First-principles data

RbTl₂PaSe₄ (P2/m, monoclinic) / HSE06 / computed smallest direct gap: 1.71 eV / computed electronic band gap Eg with SOC included: 0.99 eV / computed minimum direct band gap with spin-orbit coupling: 1.38 eV
VP₄O₁₂ (C2/c, monoclinic) / r2SCAN+U / computed smallest direct gap: 1.08 eV